First-principles data

Crystal; Space group; Case; Functional; Remark; Result
bare NiAl(110); -; "surface Al atom (bonded to 6 Ni and 2 Al, and to F and C of the adsorbate; 0.5 Å above the adsorbate-free surface's top heavy atom) beside reacted CF (split into C (on Al and Ni) and F (on Al)), coverage 1.08 per nm²"; r²SCAN on r²SCAN+rVV10 geometries; other products may be lower; "Bader charge on Al in the ground state 2.08 e; QTAIM charge of Al in the presence of the core hole, including the hole's charge 1.31 e"
wurtzite AlN; #186; defect pair of silicon on the aluminum site and boron on the aluminum site, charge +1; DFT-r2SCAN; -; "q_Bader(Al) for one atom 3.3 Å from the defect center 2.40 e; q_Bader(N) for one atom 3.4 Å from the defect center -2.38 e; q_Bader(Al) for one atom 3.9 Å from the defect center 2.40 e; q_Bader(Al) for one atom 4.0 Å from the defect center 2.40 e; q_Bader(Al) for one atom 4.5 Å from the defect center 2.40 e"